ZrN in Fm-3m, randomly distributed substitutional S on N sites, N-site fraction 6%, overall site fraction 2.9/100
functional: PBEsol
typical distance from S to the nearest S: 4.94 Å
typical distance from S to the nearest N: 3.21 Å
typical distance from S to the nearest Zr: 2.46 Å
typical distance from N to the nearest N: 3.20 Å
typical distance from N to the nearest Zr: 2.28 Å
typical distance from Zr to the nearest Zr: 3.13 Å